DFT results

Compound  Functional  Remark  Adsorption energy at the step's foot, from the free atom (negative if bound) [eV]
single Al adatom at a B-type step on Al(111) with Ta in every other edge site  RPBE  the same calculation in r2SCAN+rVV10 missed its lab check on metal adatoms; the added element's arrangement is assumed  -3.361
single cobalt adatom at an A-type step, with its square microfacet, on Pd(111)  GGA-PBEsol  the same calculation in r2SCAN+rVV10 missed its lab check on metal adatoms; the adatom is metastable, as it's lower once it enters or rearranges the surface  -5.096
single tantalum adatom at an A-type step, with its square microfacet, on Hf(0001)  GGA-PBEsol  the same calculation in r2SCAN+rVV10 missed its lab check on metal adatoms; functionals disagree on its spin  -7.564
a single In adatom at a close-packed step of fcc Co(100)  RPBE  the same calculation in r2SCAN+rVV10 missed its lab check on metal adatoms  -2.877
single Zr atom adsorbed at a close-packed step of V(110)  GGA-PBEsol  the same calculation in r2SCAN+rVV10 missed its lab check on metal adatoms  -7.301
single Mo atom adsorbed at a close-packed step of Au(100)  RPBE  the same calculation in r2SCAN+rVV10 missed its lab check on metal adatoms; the adatom is metastable, as it's lower once it enters or rearranges the surface  -2.821
single tungsten adatom at an A-type step, with its square microfacet, on Re(0001)  RPBE  the same calculation in r2SCAN+rVV10 missed its lab check on metal adatoms  -7.255
single antimony adatom at the B-type step edge, with its triangular microfacet, on platinum (111)  RPBE  not checked against measurements; the program warned about an electronic state  -4.419
single antimony adatom at the B-type step edge, with its triangular microfacet, on titanium (0001)  GGA-PBEsol  not checked against measurements  -5.470
single tin adatom at the B-type step edge, with its triangular microfacet, on ruthenium (0001)  r2SCAN+rVV10  this method missed its lab check on metal adatoms; the slab's magnetism may be an artefact  -5.443
single Al atom adsorbed at a close-packed step of Nb(110)  RPBE  the same calculation in r2SCAN+rVV10 missed its lab check on metal adatoms; the slab's magnetism may be an artefact  -3.973
single tungsten adatom at the B-type step edge, with its triangular microfacet, on zirconium (0001)  RPBE  the same calculation in r2SCAN+rVV10 missed its lab check on metal adatoms; the adatom is metastable, as it's lower once it enters or rearranges the surface; the program warned about an electronic state; the slab's magnetism may be an artefact  -6.315
single titanium adatom at an A-type step, with its square microfacet, on Rh(111)  GGA-PBEsol  the same calculation in r2SCAN+rVV10 missed its lab check on metal adatoms  -7.995